HSE run on titanite-type CaSi2O5(110) surface (No. 15), O termination above CaSi, from the bulk band edges finished: EA = 1.77 eV